DFT results

formula; symmetry; functional; calculated max. energy gap near EF [eV]; calculated energy of the lowest unoccupied state relative to the highest occupied state [eV]
In3GaAl4As8; Pm; HSE06; 1.501; 1.501